First-principles data

formula; space group; case; method; result
MnZrPTe2; -; sheet; DFT (PBEsol); "mean distance to the closest neighbouring atom 2.539 Å; z_max − z_min of the atomic positions 5.995 Å; length of lattice vector a 3.643 Å; avg. NN distance at the Mn site (6 neighbors) 2.472 Å"
SrRuO3; Pnma; +1.5% shear strain between [010] and [001]; DFT (PBEsol); "mean distance to the closest neighbouring atom 2.081 Å; minimum first-shell coordination distance d_min of Ru 1.982 Å; maximum first-shell bond length around ruthenium 1.987 Å"
γ-Ge₃N₄; Fd-3m; +2% uniaxial strain along [110], other dimensions held; DFT (PBE); "mean distance to the closest neighbouring atom 1.958 Å; minimum first-shell coordination distance d_min of Ge 1.927 Å; maximum first-shell bond length around germanium 2.031 Å"
monoclinic W₃Ta₅; P2/m; +1.5% shear strain between [001] and [010]; DFT (r2SCAN); "mean distance to the closest neighbouring atom 2.756 Å; minimum first-shell coordination distance d_min of Ta 2.750 Å; maximum first-shell bond length around tantalum 3.326 Å"
cubic Y₃PbC; Pm-3m; on the lattice of La3PbC; DFT (PBE); "mean distance to the closest neighbouring atom 2.838 Å; avg. NN distance at the Y site (2 neighbors) 2.621 Å"
rhombohedral InGaO₃; R-3c; on the lattice of InAlO3; DFT (r2SCAN); "mean distance to the closest neighbouring atom 1.942 Å; avg. NN distance at the Ga site (6 neighbors) 1.921 Å"
tetragonal La₂RuCuSb₄; P-4m2; +1% biaxial strain in the (100) plane, other dimensions held; DFT (PBE); "mean distance to the closest neighbouring atom 2.963 Å; minimum first-shell coordination distance d_min of Sb 2.656 Å; maximum first-shell bond length around antimony 3.445 Å"
monoclinic WReSe₄; P2₁/m; on the lattice of WReS4; rev-vdW-DF2; "mean distance to the closest neighbouring atom 2.505 Å; avg. NN distance at the Se site (3 neighbors) 2.530 Å"
ScNbGe2; Pmn21; on the lattice of ScNbSi2; DFT (PBE); "mean distance to the closest neighbouring atom 2.574 Å; avg. NN distance at the Ge site (9 neighbors) 2.683 Å"
monoclinic Ni₃Sn₂Sb₂; C2/m; +1% uniaxial strain along [001], other dimensions held; DFT (PBE); "mean distance to the closest neighbouring atom 2.602 Å; minimum first-shell coordination distance d_min of Sb 2.548 Å; maximum first-shell bond length around antimony 2.775 Å"
orthorhombic MgHf₂Nb; Pmm2; on the lattice of MgHf2Zr; DFT (PBEsol); "mean distance to the closest neighbouring atom 3.052 Å; avg. NN distance at the Nb site (12 neighbors) 3.112 Å"
CoAl; Pm-3m; on the lattice of IrAl; DFT (PBEsol); "mean distance to the closest neighbouring atom 2.590 Å; avg. NN distance at the Co site (8 neighbors) 2.590 Å"
rhombohedral NiS; -; +2% biaxial strain in the (0001) plane, other dimensions held; DFT (PBEsol); "mean distance to the closest neighbouring atom 2.247 Å; minimum first-shell coordination distance d_min of Ni 2.247 Å; maximum first-shell bond length around nickel 2.527 Å"
tetragonal SrHfO3; I4/mcm; +2.25% uniaxial strain along [100], other dimensions held; DFT (PBE); "mean distance to the closest neighbouring atom 2.206 Å; minimum first-shell coordination distance d_min of Sr 2.665 Å; maximum first-shell bond length around strontium 2.954 Å"
hexagonal RbAlSiO₄; P6₃; on the lattice of KAlSiO4; DFT (r2SCAN); "mean distance to the closest neighbouring atom 1.826 Å; avg. NN distance at the Rb site (9 neighbors) 2.974 Å"
β-quartz SiO₂; -; +4.5% shear strain between [11-20] and [1-100]; DFT (PBE); "mean distance to the closest neighbouring atom 1.623 Å; minimum first-shell coordination distance d_min of Si 1.619 Å; maximum first-shell bond length around silicon 1.629 Å"
tetragonal Ca₂Sb; I4/mmm; on the lattice of Ca2Bi; DFT (PBE); "mean distance to the closest neighbouring atom 3.268 Å; avg. NN distance at the Sb site (9 neighbors) 3.407 Å"
trigonal Ga₃PAs₂; P3m1; on the lattice of In3PAs2; DFT (PBEsol); "mean distance to the closest neighbouring atom 2.580 Å; avg. NN distance at the Ga site (4 neighbors) 2.608 Å"
CdF2; -; sheet, +2% biaxial strain in its plane; DFT (PBE); "mean distance to the closest neighbouring atom 2.297 Å; z_max − z_min of the atomic positions 1.897 Å; minimum first-shell coordination distance d_min of Cd 2.297 Å; maximum first-shell bond length around cadmium 2.297 Å"
orthorhombic Si₂CGe; Pmn2₁; +2.4% shear strain between [001] and [010]; DFT (PBEsol); "mean distance to the closest neighbouring atom 2.015 Å; minimum first-shell coordination distance d_min of Si 1.903 Å; maximum first-shell bond length around silicon 1.982 Å"
cubic Mo₂C; Fd-3m; on the lattice of Ti2C; DFT (PBEsol); "mean distance to the closest neighbouring atom 2.138 Å; avg. NN distance at the Mo site (3 neighbors) 2.138 Å"
monoclinic Ba₂SrTi₃O₉; Pm; +1.6% biaxial strain in the (001) plane, other dimensions held; DFT (PBE); "mean distance to the closest neighbouring atom 2.063 Å; minimum first-shell coordination distance d_min of Sr 2.642 Å; maximum first-shell bond length around strontium 3.090 Å"
cubic NiTiSb; F-43m; on the lattice of NiMnSb; DFT (PBEsol); "mean distance to the closest neighbouring atom 2.519 Å; avg. NN distance at the Ti site (4 neighbors) 2.519 Å"
MgCd2Zn3O6; P3m1; +2% biaxial strain in the (0001) plane, other dimensions held; DFT (LDA); "mean distance to the closest neighbouring atom 1.986 Å; minimum first-shell coordination distance d_min of O 1.930 Å; maximum first-shell bond length around oxygen 2.196 Å"